{"formula": "ScCo4Au", "sg": "F-43m", "case": "neutral antisite scandium on the gold sublattice, 24-atom cell", "xc": "r²SCAN", "mean outward shift of the defect site's first shell of neighbours [Å]": 0.018, "largest shift of a host atom [Å]": 0.106}
{"formula": "B2S2O9", "sg": "C2", "case": "isolated sheet, 3 layers", "xc": "PET-MAD-S 1.6+D3(BJ) (machine-learned potential)", "cleavage energy [J/m2]": 0.22}
{"formula": "sodium nickel oxide (NaNiO2)", "sg": "Pmmn", "case": "(010) face, 11.3 Å film", "xc": "HSE06", "work function [eV]": 4.72}
{"formula": "Mg3HgZn2S6", "sg": "Cm", "case": "gold-for-magnesium substitution (site 2 of 3), 1 in 9", "xc": "DSH", "theoretical widest gap near the Fermi level [eV]": 1.804, "theoretical gap between filled and empty levels [eV]": 1.392, "net spin moment of the cell [μB]": 1, "largest spin moment on one atom [μB]": 0.305}
{"formula": "MgZnO2(001) surface", "sg": "I41/amd", "case": "10.6 Å film", "xc": "SCAN", "remark": "doubtful: it includes the strain energy of another functional's geometry", "surface energy [J/m2]": 0.97}
{"formula": "Cd4SSe3", "sg": "Pmn21", "case": "tellurium-for-selenium substitution (site 1 of 2), 1 in 12", "xc": "HSE06", "remark": "doubtful: it includes the strain energy of another functional's geometry", "substitution energy [eV]": 0.44}
{"formula": "Sc3Cd2InO8", "sg": "Cm", "xc": "r2SCAN+D3(BJ)", "formation energy [eV/atom]": -2.67}
{"formula": "CaBiS2Cl", "sg": "C2/m", "case": "(100) surface, 19.7 Å film", "xc": "r²SCAN", "mean distance to the nearest neighbour [Å]": 2.646, "distance between the film's outermost nuclei [Å]": 18.37, "shortest distance between two atoms [Å]": 2.450}
{"formula": "TiNbRu2(110) surface", "sg": "P4/mmm", "case": "10.8 Å film", "xc": "GGA-PBEsol", "surface energy [J/m2]": 2.56}
{"formula": "Co5Se8(001) surface", "sg": "F-43m", "case": "9.7 Å film", "xc": "r2SCAN-L", "remark": "doubtful: it includes the strain energy of another functional's geometry", "surface energy [J/m2]": 0.41}
{"formula": "InGaAl2P4", "sg": "Pmm2", "case": "silicon-for-gallium substitution, 1 in 4", "xc": "HSE06", "remark": "doubtful: it includes the strain energy of another functional's geometry", "substitution energy [eV]": 1.78}
{"formula": "SnPtGe", "sg": "F-43m", "case": "neutral antisite germanium on the tin sublattice, 24-atom cell, from the pure elements", "xc": "MS-B86bl", "remark": "doubtful: it includes the strain energy of another functional's geometry", "formation energy [eV]": 0.21}
{"formula": "KTlCl4(101) surface", "sg": "I41/a", "case": "12.6 Å film", "xc": "WC", "surface energy [J/m2]": 0.12}
{"formula": "GaAlSe3", "case": "neutral vacancy on the selenium sublattice (next to 2 Al and 1 Ga) in a sheet, 60-atom cell", "xc": "HISS", "theoretical widest gap near the Fermi level [eV]": 2.446, "theoretical gap between filled and empty levels [eV]": 2.446}
{"formula": "Hf4CuZn(110) surface", "sg": "P4/mmm", "case": "6.7 Å film", "xc": "r²SCAN", "work function [eV]": 4.16}
{"formula": "Zr2O", "sg": "P312", "case": "neutral vacancy on the oxygen sublattice (site 1 of 5), 36-atom cell", "xc": "HSE06", "density of states within about 0.4 eV of the Fermi level [states/eV per atom]": 0.291}
{"formula": "Fe5O8", "case": "thin film exposing the (110) face, about 10 Å thick, with S for the outermost O", "xc": "HSE06", "remark": "doubtful: the run may have ended in a false, metastable or unconverged electronic or spin state", "ionization energy [eV]": 6.09}
{"formula": "Ti6CrGa5", "sg": "Immm", "xc": "GGA-PBEsol", "density of states within about 0.4 eV of the Fermi level [states/eV per atom]": 0.791, "shear modulus (Hill average) [GPa]": 61.27, "Young's modulus (Hill average) [GPa]": 159.7, "Poisson's ratio (Hill average)": 0.303, "longitudinal speed of sound in a polycrystal [km/s]": 5.823, "transverse speed of sound in a polycrystal [km/s]": 3.093}
{"formula": "La3Y3ScSe8", "sg": "R-3m", "case": "neutral vacancy on the yttrium sublattice, 30-atom cell", "xc": "GGA-PBEsol", "density of states within about 0.4 eV of the Fermi level [states/eV per atom]": 0.417}
{"formula": "InAu2Sb", "sg": "R-3m", "case": "(11-20) surface, 6.3 Å film", "xc": "GGA-PBEsol", "remark": "doubtful: the cell's symmetry or starting geometry may have kept it from a lower structure", "work function [eV]": 4.76}
{"formula": "rhombohedral aluminum carbide", "case": "sodium-for-aluminum substitution (1-fold site), 2.78% Na", "xc": "r²SCAN", "lattice constant a [Å]": 3.345, "lattice constant c [Å]": 25.09, "mean distance from the doped site to its nearest neighbour [Å]": 2.135, "change in volume per atom [%]": 1.013}
{"formula": "Ru3Ir(0001) surface", "sg": "P63/mmc", "case": "8.6 Å film", "xc": "r²SCAN", "surface energy [J/m2]": 2.81}
{"formula": "Cs4KH5(11-20) surface", "sg": "R-3m", "case": "6.5 Å film", "xc": "HSE06", "electron affinity [eV]": 0.81}
{"formula": "TiFe2Rh", "sg": "F-43m", "xc": "SCAN+rVV10", "density of states within about 0.2 eV of the Fermi level [states/eV per atom]": 0.429, "mean Fermi velocity [10⁵ m/s]": 2.952, "spin polarisation near the Fermi level [%]": 0.55, "largest spin moment on one atom [μB]": 3.122}